First-principles data

rev-vdW-DF2 run on outward diffusion of O at the Ru(10-11) surface, the most weakly bound atom of an adsorbed layer of 15.1 O atoms/nm² (10 per cell), with the others left on the surface, from its most stable site 2.15 to 4.3 Å deep to that up to 2.15 Å deep (remark: not checked against measurements) finished: effective barrier for the overall process, ZPE not included = 1.07 eV, ZPE-corrected barrier minus uncorrected barrier = -0.04 eV, pre-exponential factor k0 of the rate coefficient at 300 °C = 9.6e+12 s⁻¹
HSE06-D3(BJ)//r2SCAN+rVV10 run on a-SiO2, surface OH number density = 4.1 per nm², etch step (*O)2SiF2 + HF(g) + NH3(g) → (*O)SiF3 + *OH + NH3(g) (HF breaking the Si-O back bond, with NH3 as the proton's relay), four-coordinate silicon site, initial bond distances 1.58 and 1.58 Å to fluorine, 1.59 and 1.61 Å to oxygen, 1.45 nm² cell (remark: r2SCAN+rVV10 missed its lab check on barriers; a barrierless path may exist; a better way to the gas may need less; a higher saddle may lie on the way; one patch of a glass that a learned potential made; one site of one small amorphous model; the reference surface relaxed to a lower form; the saddle covers only a later part of the step; the surface is metastable, as it has a lower form) finished: largest cumulative energy rise from any state to a later one on the reaction and desorption pathway = 1.58 eV
RPBE//r2SCAN+rVV10 run on a-HfO2 surface, F surface density 6.7 nm⁻², ligand transfer F* + Al(CH3)3 → CH3* + AlF(CH3)2, which hands CH3 to a top Hf atom (originally bonded to 5 F and 1 O), periodic surface cell, 1.19 nm² in area (remark: r2SCAN+rVV10 missed its lab check on barriers; a higher saddle may lie on the way; a lower path may exist; a more strongly bound state lies off this path; one patch of a glass that a learned potential made; the surface is metastable, as it has a lower form) finished: largest cumulative energy rise from any state to a later one on the reaction and desorption pathway = 1.21 eV
rev-vdW-DF2//r2SCAN+rVV10 run on (0001) surface of fluorinated α-Al2O3, 10.2 F atoms/nm², ligand transfer F* + SiCl2(CH3)2 → Cl* + SiFCl(CH3)2, which hands Cl to a top Al atom (originally bonded to 2 O and 2 F), periodic surface cell, 1.37 nm² in area (remark: r2SCAN+rVV10 missed its lab check on barriers; a more strongly bound state lies off this path; the starting site has a lower form) finished: largest cumulative energy rise from any state to a later one on the reaction and desorption pathway = 0.50 eV